Computed values

NbAl3 (space group I4/mmm), K on Nb's site
functional: r2SCAN meta-GGA
net Bader charge of potassium: 0.42 e
K site moment, m(K): 0 μ_B
trace of the relaxation volume tensor: 17.1 Å^3
minimum K-Al distance: 2.80 Å

K interstitial in a-W50Si20N30, optimized from starting points in the largest free-volume pockets, avg. over sites
functional: r2SCAN meta-GGA
remark: a learned potential made the glass
K Bader charge at the local minimum: 0.64 e
V_Bader(K) at the energy minimum: 13.6 Å^3
magnetic moment on K at its relaxed site: 0 μ_B
nearest-neighbor distance of K in the relaxed structure: 2.48 Å

RuSi (space group Pm-3m), K migration by the vacancy mechanism, on Si's site, paired with a vacancy of Si
functional: r2SCAN meta-GGA
Bader charge of K in the lowest-energy configuration: 0.47 e
local magnetic moment on K in the most stable configuration: 0 μ_B
ground-state relaxation volume: 4.0 Å^3
closest K-Ru contact in the lowest-energy structure: 2.68 Å
closest K-Si contact in the lowest-energy structure: 2.92 Å

hexagonal MoC (molybdenum monocarbide) (space group P-6m2), vacancy-assisted potassium migration, substitutional on the Mo site, paired with V_Mo
functional: r2SCAN meta-GGA
QB(K, TS) from Bader charge analysis: 0.60 e
transition-state potassium magnetic moment: 0 μ_B
relaxation volume at the saddle point: 10.8 Å^3
shortest K-C interatomic distance at the saddle point: 2.42 Å
shortest K-Mo interatomic distance at the saddle point: 2.92 Å